[r²SCAN+rVV10] orthorhombic perovskite barium hafnium sulfide, neutral vacant sulfur site, S-rich regime: formation energy = 3.58 eV